Calculated properties

According to HSE06, Co1 Rb1 Rh1 Se3 (space group P2$_{1}$/m) has a calculated least direct gap of 1.96 eV. According to r²SCAN, CaYAu4Zn2 (space group P4/mmm) has an interband ε2 (3 eV) of 3.2 and an interband ε2 (5 eV) of 6.8.